First-principles data

formula, space group, theory, remark, result
Al4ZnMgO8, #160, vdW-DF-cx, doubtful: it includes the strain energy of another functional's geometry, formation energy from the elements -2.93 eV atom⁻¹
ZnMg3O4, #12, PET-OMat-S (machine-learned potential), -, cell volume per atom 9.8 Å3/atom